Calculated properties

gas-phase oxidative addition NbCp(CO)3 + CH3OH → NbH(CH3O)Cp(CO)3; r²SCAN-D4//ωB97X-D3(BJ) (remark: the same calculation in ωB97M-V missed its lab check on activation energies); enthalpy of activation at 298 K (singlet pathway, from separated reactants): 13.8 kJ/mol
vapor-phase ligand metathesis of WH2(CH3)4 with SiH4 giving WH3(CH3)3 and SiH3CH3; ωB97M-V//ωB97X-D3(BJ) (remark: not checked against measurements; part of the path wasn't followed, so the barrier may be higher); enthalpy of activation at 298 K (singlet pathway, from separated reactants): 38.2 kJ/mol
the gas-phase abstraction SiH3N(CH3)2 + NH2 → SiH3N(CH2)(CH3) + NH3; r²SCAN-D4//ωB97X-D3(BJ) (remark: the same calculation in ωB97M-V missed its lab check on activation energies); activation enthalpy at 298 K relative to the separated reactants on the doublet surface: -11.0 kJ/mol
gas-phase oxidative addition Ru(cymene) + H2S → RuH(cymene)(SH), cymene: p-cymene; PBE0-D3(BJ)//ωB97X-D3(BJ) (ωB97X-V for some structures) (remark: the same calculation in ωB97M-V missed its lab check on activation energies; spin-contaminated); enthalpy of activation at 298 K (singlet pathway, from separated reactants): -64.4 kJ/mol
oxidative addition reaction RhCl(CO) + HF → RhHClF(CO) in the gas phase; ωB97M-V//ωB97X-D3(BJ) (remark: this method missed its lab check on activation energies); TS enthalpy relative to isolated reactants (triplet surface, T = 298 K): 153.2 kJ/mol
insertion RhH(CO)4(g) + GeH2(g) → Rh(GeH3)(CO)4(g); CCSD(T)//ωB97X-D3(BJ) (remark: the same calculation in ωB97M-V missed its lab check on activation energies; a lower saddle may exist; its basis overbinds saddles with such heavy atoms, so the barrier is probably too low); enthalpy of activation at 298 K (singlet pathway, from separated reactants): -50.6 kJ/mol
gas-phase abstraction Ti(CH3CH(CH3)O)4 + OH → Ti(CH3CH(CH2)O)(CH3CH(CH3)O)3 + H2O; r²SCAN-D4//ωB97X-D3(BJ) (remark: the same calculation in ωB97M-V missed its lab check on activation energies); activation enthalpy at 298 K relative to the separated reactants on the doublet surface: -49.1 kJ/mol
vapor-phase ligand metathesis of TiF4 with GeH4 giving TiHF3 and GeH3F; CCSD(T)//ωB97X-D3(BJ) (remark: not checked against measurements; the saddle lies below the separated products; its basis overbinds saddles with such heavy atoms, so the barrier is probably too low); enthalpy of activation at 298 K (singlet pathway, from separated reactants): 137.4 kJ/mol
gas-phase reaction MoCp2 + SiH3NHSiH3 → MoH(N(SiH3)2)Cp2, second reactant: a molecular model of an imide bridge; surface modeled: silicon nitride; r²SCAN-D4//ωB97X-D3(BJ) (remark: not checked against measurements); enthalpy of activation at 298 K (singlet pathway, from separated reactants): 32.5 kJ/mol
the gas-phase protolysis NiCp(NO) + N2H4 → Ni(NH2NH)(NO) + CpH; ωB97M-V//ωB97X-D3(BJ) (remark: this method missed its lab check on activation energies; spin-contaminated); enthalpy of activation at 298 K (singlet pathway, from separated reactants): 138.8 kJ/mol
vapor-phase ligand metathesis of ZrHF3 with SiH4 giving ZrH2F2 and SiH3F; PW6B95-D3(BJ)//ωB97X-D3(BJ) (remark: not checked against measurements; the saddle lies below the separated products); enthalpy of activation at 298 K (singlet pathway, from separated reactants): 86.4 kJ/mol
gas-phase ligand exchange Rh(hfac)(CO)2 + SiH2I2 → RhI(CO)2 + SiH2IOC(CF3)(CHC(CF3)(O)), hfac: hexafluoroacetylacetonate; PBE0-D3(BJ)//ωB97X-D3(BJ) (remark: not checked against measurements; the saddle lies below the separated products); enthalpy of activation at 298 K (singlet pathway, from separated reactants): 66.3 kJ/mol
the gas-phase abstraction Sc(N(CH3)2)3 + OH → Sc(CH3NCH2)(N(CH3)2)2 + H2O; PBE0-D3(BJ)//ωB97X-D3(BJ) (remark: the same calculation in ωB97M-V missed its lab check on activation energies; the saddle lies below the separated products); activation enthalpy at 298 K relative to the separated reactants on the doublet surface: -221.3 kJ/mol
gas-phase oxidative addition RhCp + HF → RhHCpF; CCSD(T)//ωB97X-D3(BJ) (remark: the same calculation in ωB97M-V missed its lab check on activation energies; its basis overbinds saddles with such heavy atoms, so the barrier is probably too low); enthalpy of activation at 298 K (singlet pathway, from separated reactants): 8.3 kJ/mol
the gas-phase protolysis WH3Cl3 + H2 → WH4Cl2 + HCl; r²SCAN-D4//ωB97X-D3(BJ) (remark: the same calculation in ωB97M-V missed its lab check on activation energies; a lower saddle may exist); enthalpy of activation at 298 K (singlet pathway, from separated reactants): 117.2 kJ/mol
abstraction reaction O + Rh(Me-amd)(CO)2 → OH + Rh(CH3NC(CH3)NCH2)(CO)2 (gas phase), Me-amd: N,N'-dimethylacetamidinate; PW6B95-D3(BJ)//ωB97X-D3(BJ) (remark: the same calculation in ωB97M-V missed its lab check on activation energies); TS enthalpy relative to isolated reactants (triplet surface, T = 298 K): -54.9 kJ/mol